the study of adsorption in HSE06+D4 (starting from r2SCAN's structures) gives the (112) facet of nickel monoboride (NiB) [P4_2/nmc] an adsorption energy of H by HSE06+D4 of -0.58 eV, an adsorption energy of CO by HSE06+D4 of -1.41 eV and an adsorption energy of H less that of CO by HSE06+D4 of 0.84 eV.
DFT-r2SCAN gives Hf1 Ru8 Si7 [R-3m] a formation energy of -0.68 eV per atom.